* Sr4CdS5 (I4/m): LDA (remark: doubtful: it includes the strain energy of another functional's geometry) ΔHf -2.06 eV/atom
* BiGaO3 (No. 99): r²SCAN+D3(BJ) ΔHf -1.74 eV/atom
* FeV (No. 123): r2SCAN (remark: doubtful) ΔHf -0.06 eV/atom
* Cu2InLi6 (No. 71): BLYP (remark: doubtful: it includes the strain energy of another functional's geometry) ΔHf -0.15 eV/atom
* CoFe2Ir7Ni2 (No. 35): PET-OMat-S (machine-learned potential) ΔHf -0.01 eV/atom
* spinel Ni3Se4: SevenNet-0 (machine-learned potential) ΔHf -0.33 eV/atom
* Sr5BiPO2 (Cm): r2SCAN (remark: doubtful: two programs disagree under PBEsol) ΔHf -1.93 eV/atom
* CoIrNiSi6 (No. 44): MACE-MPA-0 (machine-learned potential) ΔHf -0.46 eV/atom
* Ba2C3 (No. 58): r2SCAN ΔHf -0.22 eV/atom
* AsIn2N (No. 156): PBEsol ΔHf 0.18 eV/atom
* H6LiMnNa2 (No. 164): MACE-MPA-0 (machine-learned potential) ΔHf -0.22 eV/atom
* CdMg4Pd3 (No. 166): LAK (remark: doubtful: it includes the strain energy of another functional's geometry) ΔHf -0.48 eV/atom
* Cd3S4Se2Sn3 (No. 12): r2SCAN ΔHf -0.53 eV/atom
* CaCdGa3 (No. 119): OFR2 ΔHf -0.36 eV/atom
* As2Te3 (No. 167): HSE06 (remark: doubtful: it includes the strain energy of another functional's geometry) ΔHf 0.16 eV/atom [measured: As2Te3 (monoclinic, C2/m): formation enthalpy -37.7 kJ/mol, or -0.0781 eV/atom (298.15 K)]
* Cr5Hf3 (No. 65): PBEsol (remark: doubtful) ΔHf 0.24 eV/atom
* BCRu2 (No. 187): HSE06 (remark: doubtful: it includes the strain energy of another functional's geometry) ΔHf 0.03 eV/atom
* Co6In2SbSn (No. 187): PBEsol ΔHf 0.12 eV/atom
* ordered Mg0.8Hg0.2Se (No. 139): PET-OMat-S (machine-learned potential) ΔHf -0.97 eV/atom
* Mg3Hg2S3Te2 (I-4m2): HSE06 ΔHf -0.87 eV/atom
* VWSe3Te (C2/m): rev-vdW-DF2 ΔHf -0.41 eV/atom
* Mn2O7V2 (No. 15): r2SCAN ΔHf -2.42 eV/atom
* LiMnNaS2 (No. 8): PET-OMat-S (machine-learned potential) ΔHf -1.01 eV/atom
* Al2Hf2N5Nb (No. 166): TM (remark: doubtful: it includes the strain energy of another functional's geometry) ΔHf -1.41 eV/atom
* GeLaNi2Sb (No. 129): PBEsol ΔHf -0.78 eV/atom
* C4H6O (No. 15): HSE06+D3(BJ) ΔHf -0.21 eV/atom
* Li2MgS6Y3 (No. 12): r²SCAN+SOC ΔHf -2.08 eV/atom
* CuNi4Ru5 (No. 123): r2SCAN ΔHf 0.23 eV/atom
* ordered CdS0.5Se0.25Te0.25 (No. 156): LDA (remark: doubtful: it includes the strain energy of another functional's geometry) ΔHf -0.52 eV/atom
* CoSi4O10 (P4/ncc): rVV10 ΔHf -2.37 eV/atom
* Ga5Ir2 (No. 15): PBEsol ΔHf -0.40 eV/atom
* CuPd2Zr (No. 139): SevenNet-0 (machine-learned potential) ΔHf -0.59 eV/atom